DFT results

Task: estimate the r²SCAN result for an O atom (bonded to 4 In; 3.78 Å from the defect) at an O vacancy (charge 0; the missing O was bonded to 4 In; nearest metals In at 1.9 Å, In at 2.1 Å, In at 2.3 Å, In at 2.8 Å and In at 3.9 Å) in amorphous In<sub>2</sub>O<sub>3</sub> (a-In<sub>2</sub>O<sub>3</sub>) (remark: not checked against measurements; a learned potential made the glass; the structure isn't a minimum in HSE06; it may ionize in a larger cell; with the core hole its sign may differ).
Answer: initial-state O 1s binding-energy shift (relative to its element's mean in the defect-free film) 0.27 eV and initial-state O 1s binding-energy shift (relative to the same atom without the defect) -0.22 eV

Task: estimate the r²SCAN result for an O atom (of a hydroxyl; neighbours Ga at 2.10 Å (which has 6 O), In at 2.29 Å (6 O), Zn at 2.32 Å (5 O); H at 0.989 Å; 0.99 Å from the defect) at interstitial H (charge +1; as a hydroxyl; nearest metals Ga at 2.5 Å, Zn at 2.6 Å, Zn at 2.8 Å, In at 2.9 Å and In at 2.9 Å) in amorphous indium gallium zinc oxide with an atomic ratio of In:Ga:Zn = 2:3:1 (remark: not checked against measurements; a learned potential made the glass; without the cell's charged background, about 0.2 eV higher per unit of positive charge; with the core hole its sign may differ).
Answer: initial-state O 1s binding-energy shift (relative to its element's mean in the defect-free film) 0.50 eV and initial-state O 1s binding-energy shift (relative to the same atom without the defect) 1.23 eV